Within rev-vdW-DF2, the reaction NiCl2* → NiCl* + Cl* on Si-terminated NiSi2(111) precovered with 6.1 I per nm² (1.15 nm² cell) (remark: further bonds break past the saddle) is found to have a nickel-chlorine distance in the activated complex (bond being broken) of 3.56 angstrom, a ν_imag of the transition state (magnitude, slab frozen) of 29 cm-1, a Bader charge on the adsorbate in the transition state (net) of -1.33 e and a ZPVE correction to the forward barrier height of 0.00 eV.